First-principles data

[r²SCAN+rVV10] hexagonal Ti3SbTe3 [P63/m]: net spin moment (with spin-orbit coupling) = 0.97 μB per formula unit
[r²SCAN+rVV10] monoclinic rubidium uranium selenide (Rb2U3Se8) [C2/m]: net spin moment (with spin-orbit coupling) = 1.87 μB per formula unit
[r²SCAN+rVV10] monoclinic barium platinum arsenide (Ba3PtAs) [P21/c]: net spin moment (with spin-orbit coupling) = 0.60 μB per formula unit
[r²SCAN+U] rhombohedral lead plutonium oxide (Pb3PuO6) [R-3]: net spin moment (with spin-orbit coupling) = 1.91 μB per formula unit
[r²SCAN+rVV10] Ba6AlSb2 [P-62m]: net spin moment (with spin-orbit coupling) = 0.83 μB per formula unit
[r²SCAN] Hf2PdCu3 [P4mm]: net spin moment (with spin-orbit coupling) = 0.13 μB per formula unit
[r²SCAN] tetragonal intermetallic WNi6Cu [P4/mmm]: net spin moment (with spin-orbit coupling) = 0.38 μB per formula unit
[r²SCAN+rVV10] tetragonal intermetallic SrLaBi [P4/nmm]: net spin moment (with spin-orbit coupling) = 0.14 μB per formula unit
[r²SCAN] tetragonal uranium tungsten carbide (UW4C4) [P4/m]: net spin moment (with spin-orbit coupling) = 0.04 μB per formula unit
[r²SCAN+rVV10] Ba3Sr2Ir [C2/c]: net spin moment (with spin-orbit coupling) = 0.26 μB per formula unit
[r²SCAN+rVV10] hexagonal calcium platinum arsenide (Ca6PtAs2) [P-62m]: net spin moment (with spin-orbit coupling) = 0.50 μB per formula unit
[r²SCAN] rhombohedral rubidium protactinium uranium oxide (Rb2Pa3UO12) [R-3m]: net spin moment (with spin-orbit coupling) = 0.00 μB per formula unit